Simulation summary

| compound | space group | case | method | remark | result |
|---|---|---|---|---|---|
| HfZr$_2$N$_3$ | P-3m1 | O$_{N}$ (next to 6 Zr), 16.7% O doping | TPSS | - | electronic density of states near the Fermi level (within about 0.4 eV) 0.335 states/eV per atom |
| CoCu$_3$Al$_2$ | R-3m | - | PBEsol | - | electronic density of states near the Fermi level (within about 0.4 eV) 0.750 states/eV per atom; spin polarization near the Fermi level -28.97 %; maximum local spin moment 0.793 μB |
| Ni$_3$Cu$_3$Sn$_2$ | Pm | Cd$_{Sn}$ (site 2 of 2), 25% Cd doping | r2SCAN | - | electronic density of states near the Fermi level (within about 0.4 eV) 0.521 states/eV per atom |
| TaWS$_4$ | P-6m2 | I$_{S}$ (next to 3 Ta), substitution level 1/16 | r²SCAN+rVV10 | - | electronic density of states near the Fermi level (within about 0.4 eV) 0.230 states/eV per atom |
| Pt5S2Se8 | P-3m1 | - | optB86b-vdW | - | electronic density of states near the Fermi level (within about 0.4 eV) 0.243 states/eV per atom |
| InAs | R-3m | (111) biaxial strain, ε$_∥$ = +0.8% | PBEsol | doubtful: the k-mesh, or the interpolation on it, may be too coarse | electronic density of states near the Fermi level (within about 0.4 eV) 0.551 states/eV per atom |
| In$_3$GaSe$_5$S | P1 | - | PBE | doubtful | electronic density of states near the Fermi level (within about 0.4 eV) 0.044 states/eV per atom |
| Ge3C | P-4m2 | Ga substituting for Ge (site 2 of 4), 8.33% Ga | GFN1-xTB (tight binding) | - | electronic density of states near the Fermi level (within about 0.4 eV) 0.141 states/eV per atom |